Computed values

compound & space group & system & theory & remark & result \\
\hline
ZnMg$_5$O$_6$ & P31m & +3% biaxial strain in the (10-10) plane, other dimensions held & r2SCAN meta-GGA & - & mean distance to the closest neighbouring atom 2.003 angstrom; minimum distance from Mg to its nearest neighbors 1.998 angstrom; longest Mg–neighbour distance in the first coordination sphere 2.020 angstrom \\
Hf$_3$ZrO$_8$ & C222 & +2% biaxial strain in the (010) plane, other dimensions held & DFT (PBEsol) & - & mean distance to the closest neighbouring atom 2.087 angstrom; minimum distance from O to its nearest neighbors 2.082 angstrom; longest O–neighbour distance in the first coordination sphere 2.147 angstrom \\
SnV$_3$Nb$_3$Ge & Pmm2 & -2.4% uniaxial strain along [010], other dimensions held & DFT (PBE) & - & mean distance to the closest neighbouring atom 2.511 angstrom; minimum distance from Sn to its nearest neighbors 2.799 angstrom; longest Sn–neighbour distance in the first coordination sphere 2.867 angstrom \\
ZrCo$_2$Si$_2$ & I4/mmm & +2% biaxial strain in the (001) plane, other dimensions held & DFT (PBEsol) & - & mean distance to the closest neighbouring atom 2.385 angstrom; minimum distance from Zr to its nearest neighbors 2.925 angstrom; longest Zr–neighbour distance in the first coordination sphere 3.056 angstrom \\
FeBi$_2$ScO$_6$ & R3 & +2.4% biaxial strain in the (0001) plane, other dimensions held & DFT (PBEsol) & - & mean distance to the closest neighbouring atom 2.068 angstrom; minimum distance from Sc to its nearest neighbors 2.061 angstrom; longest Sc–neighbour distance in the first coordination sphere 2.220 angstrom \\
Co$_2$LaP$_2$ & I4/mmm & on the lattice of LaCo2B2 & DFT (PBEsol) & - & mean distance to the closest neighbouring atom 2.285 angstrom; ⟨d⟩ from the P site to its 4 NNs 2.143 angstrom \\
β-gallia & - & +1.12% shear strain between [001] and [010] & DFT (PBEsol) & - & mean distance to the closest neighbouring atom 1.868 angstrom; minimum distance from O to its nearest neighbors 1.839 angstrom; longest O–neighbour distance in the first coordination sphere 2.093 angstrom \\
AlScY$_6$N$_8$ & P2/m & +1.5% uniaxial strain along [100], other dimensions held & DFT (PBEsol) & - & mean distance to the closest neighbouring atom 2.343 angstrom; minimum distance from Sc to its nearest neighbors 2.281 angstrom; longest Sc–neighbour distance in the first coordination sphere 2.353 angstrom \\
Ni$_2$SiGe & Pmc2$_1$ & -2.25% uniaxial strain along [010], other dimensions held & DFT (PBE) & - & mean distance to the closest neighbouring atom 2.307 angstrom; minimum distance from Ge to its nearest neighbors 2.334 angstrom; longest Ge–neighbour distance in the first coordination sphere 2.440 angstrom \\
Al$_3$Cu$_2$ & Immm & +1.6% uniaxial strain along [100], other dimensions held & DFT (PBEsol) & - & mean distance to the closest neighbouring atom 2.642 angstrom; minimum distance from Al to its nearest neighbors 2.633 angstrom; longest Al–neighbour distance in the first coordination sphere 2.867 angstrom \\
Cr$_3$P & I$\bar{4}$ & +1.5% biaxial strain in the (001) plane, other dimensions held & DFT (PBE) & doubtful & mean distance to the closest neighbouring atom 2.327 angstrom; minimum distance from Cr to its nearest neighbors 2.321 angstrom; longest Cr–neighbour distance in the first coordination sphere 2.926 angstrom \\
Ba2HfZrO6 & Fm-3m & on the lattice of Ba2ZrTiO6 & DFT-LDA & - & mean distance to the closest neighbouring atom 2.188 angstrom; ⟨d⟩ from the Hf site to its 6 NNs 2.017 angstrom \\
SnHfS$_4$ & - & two-dimensional crystal, on the lattice of TiSnS4 & DFT (PBE) & - & mean distance to the closest neighbouring atom 2.542 angstrom; separation of the outermost nuclei along the surface normal 3.010 angstrom; ⟨d⟩ from the Hf site to its 6 NNs 2.553 angstrom \\
MoWSe$_4$ & Pmma & +1% biaxial strain in the (001) plane, other dimensions held & PBE+D3(BJ) & - & mean distance to the closest neighbouring atom 2.530 angstrom; minimum distance from Mo to its nearest neighbors 2.533 angstrom; longest Mo–neighbour distance in the first coordination sphere 2.535 angstrom \\
Zr$_4$CAs$_4$ & I4/mmm & +4.5% biaxial strain in the (001) plane, other dimensions held & DFT (PBEsol) & - & mean distance to the closest neighbouring atom 2.585 angstrom; minimum distance from Zr to its nearest neighbors 2.424 angstrom; longest Zr–neighbour distance in the first coordination sphere 2.695 angstrom \\
AlRu$_2$Ta & P4/mmm & +3.6% shear strain between [100] and [001] & DFT (PBE) & - & mean distance to the closest neighbouring atom 2.639 angstrom; minimum distance from Ta to its nearest neighbors 2.667 angstrom; longest Ta–neighbour distance in the first coordination sphere 2.727 angstrom \\
CaSc2FeO6 & R-3 & on the lattice of CaLa2FeO6 & DFT (PBEsol) & - & mean distance to the closest neighbouring atom 2.023 angstrom; ⟨d⟩ from the Sc site to its 6 NNs 2.168 angstrom \\
Cr$_2$IBr$_5$ & - & two-dimensional crystal, +2% biaxial strain in its plane & DFT (PBEsol) & - & mean distance to the closest neighbouring atom 2.515 angstrom; separation of the outermost nuclei along the surface normal 2.998 angstrom; minimum distance from Cr to its nearest neighbors 2.488 angstrom; longest Cr–neighbour distance in the first coordination sphere 2.680 angstrom \\
Pt$_6$MgSrO$_8$ & Pm$\bar{3}$ & on the lattice of CaMgPt6O8 & DFT (PBE) & - & mean distance to the closest neighbouring atom 2.121 angstrom; ⟨d⟩ from the Sr site to its 8 NNs 2.693 angstrom \\
KHgSb & P63/mmc & -4.5% uniaxial strain along [1-100], other dimensions held & DFT (PBEsol) & - & mean distance to the closest neighbouring atom 3.020 angstrom; minimum distance from Sb to its nearest neighbors 2.710 angstrom; longest Sb–neighbour distance in the first coordination sphere 2.712 angstrom \\
C & R-3m & +2% biaxial strain in the (0001) plane, other dimensions held & rev-vdW-DF2 & - & mean distance to the closest neighbouring atom 1.454 angstrom; minimum distance from C to its nearest neighbors 1.454 angstrom; longest C–neighbour distance in the first coordination sphere 1.454 angstrom \\
Ga$_4$SbAs$_2$P & P$\bar{4}$2m & on the lattice of Al4SbAs2P & DFT (PBEsol) & - & mean distance to the closest neighbouring atom 2.450 angstrom; ⟨d⟩ from the Ga site to its 4 NNs 2.488 angstrom \\
TiZrHfN$_3$ & P3m1 & +3% biaxial strain in the (0001) plane, other dimensions held & DFT (PBEsol) & - & mean distance to the closest neighbouring atom 2.234 angstrom; minimum distance from Zr to its nearest neighbors 2.275 angstrom; longest Zr–neighbour distance in the first coordination sphere 2.335 angstrom \\
Ga$_2$Li$_2$SiGe$_3$O$_{12}$ & P1 & on the lattice of Li2Al2SiGe3O12 & DFT (PBE) & - & mean distance to the closest neighbouring atom 1.764 angstrom; ⟨d⟩ from the Ga site to its 6 NNs 1.999 angstrom \\